Computed values

trigonal WB2Se2S2 (P3m1) (carriers: holes) was studied in a model fitted to full electron-phonon transport (PBEsol, on bands fitted to HSE06's, with spin-orbit coupling), where its best power factor with holes, as a mean over directions, by a model fitted to full matrix elements equals 59 μW/(cm K²).
Within a model fitted to full electron-phonon transport (PBEsol, on bands fitted to HSE06's), MgH2 (I41/amd) (carriers: holes) is found to have a best power factor with holes, as a mean over directions, by a model fitted to full matrix elements of 16 μW/(cm K²).
Rb2PtSe2 (Immm) (carriers: holes) was studied in a model fitted to full electron-phonon transport (PBEsol, on bands fitted to HSE06's, with spin-orbit coupling), where its best power factor with holes, as a mean over directions, by a model fitted to full matrix elements equals 6.4 μW/(cm K²).
antifluorite lithium telluride (Fm-3m) (carriers: holes) was studied in a model fitted to full electron-phonon transport (PBEsol, on bands fitted to HSE06's, with spin-orbit coupling), where its best power factor with holes, as a mean over directions, by a model fitted to full matrix elements equals 5.9 μW/(cm K²).